Formula & Space group & Case & Functional & Defect formation energy [eV] \\
\hline
Fe11Co5 & P4/mmm & neutral Fe vacancy (site 3 of 4), 32-atom cell, Fe-rich & r2SCAN & 1.8 \\